Simulation summary

At the r2SCAN+rVV10 level, BaTeSe (#9) shows an average electron effective mass of 0.21 m₀.
According to r2SCAN meta-GGA, Ca6N3IBr2 (#164) has an average electron effective mass of 0.61 m₀.
According to r2SCAN+rVV10, NaPb2BiSe4 (P2/m) has an average electron effective mass of 0.13 m₀.
At the r2SCAN+U level, the indium uranium iodide InUI6 (#148) shows an average electron effective mass of 1.20 m₀.
According to r2SCAN+U, the strontium iron tungsten oxide Sr2FeWO6 (#2) has an average electron effective mass of 2.20 m₀.
At the r2SCAN+U level, the chromium oxide Cr2O5 (#19) shows an average electron effective mass of 6.20 m₀.
According to r2SCAN+rVV10, Ag2Ga2Te3S (C2) has an average electron effective mass of 0.12 m₀.
At the r2SCAN meta-GGA level, ordered Sr0.25Ca0.75S (#123) shows an average electron effective mass of 0.43 m₀.
At the r2SCAN meta-GGA level, Na8CmO6 (P-1) shows an average electron effective mass of 5.10 m₀.
According to r2SCAN+rVV10, the potassium beryllium tin chloride K2BeSnCl6 (#146) has an average electron effective mass of 1.50 m₀.
At the r2SCAN meta-GGA level, LiZrIrPb intermetallic (#216) shows an average electron effective mass of 3.00 m₀.
According to r2SCAN+rVV10, K4P21I (#63) has an average electron effective mass of 0.98 m₀.
According to r2SCAN+rVV10, Cs2SrEuBi2 intermetallic (#115) has an average electron effective mass of 0.25 m₀.
At the r2SCAN+U level, Ba2Ni(OH)6 (#14) shows an average electron effective mass of 6.30 m₀.
At the r2SCAN meta-GGA level, CeCuS2 (P21/c) shows an average electron effective mass of 4.70 m₀.
At the r2SCAN meta-GGA level, RbLiCN2 (#13) shows an average electron effective mass of 0.87 m₀.
At the r2SCAN meta-GGA level, RhNb3(PO4)6 (R3) shows an average electron effective mass of 6.40 m₀.
At the r2SCAN+rVV10 level, C8H10Br2MnN4O2 (#15) shows an average electron effective mass of 8.40 m₀.
At the r2SCAN meta-GGA level, K4GdNp3O12 (Im-3m) shows an average electron effective mass of 5.50 m₀.
At the r2SCAN+rVV10 level, the cesium holmium sulfide CsHoS2 (#166) shows an average electron effective mass of 0.46 m₀.
According to r2SCAN meta-GGA, ordered CuTe0.5Se0.5S (#36) has an average electron effective mass of 0.83 m₀.
According to r2SCAN+rVV10, C12H8CdN2O3S2 (#2) has an average electron effective mass of 3.10 m₀.
At the r2SCAN meta-GGA level, K3Ag(SCN)4 (#14) shows an average electron effective mass of 1.30 m₀.
At the r2SCAN+rVV10 level, C13H18N2O4S (P-1) shows an average electron effective mass of 20.00 m₀.